Computed values

## RbMgInCl6 in P312, on the lattice of RbMgBiCl6
TASK results
calculated energy gap: 5.21 eV

## CaNiAuSi2 in I-4m2, no. 119
HSE12s results
calculated energy gap: 0.00 eV

## CaMgScWO6 in Cm, no. 8
r2SCAN results
calculated energy gap: 0.00 eV

## antiperovskite Li3SeH
r2SCANh results
calculated energy gap: 4.90 eV